According to PBEsol, KMgRbSnTe₄ [No. 89] has a relative energy vs. I222 ordering of 10.64 meV per atom and a reciprocal of the direction-averaged inverse hole effective mass of 0.701 mₑ.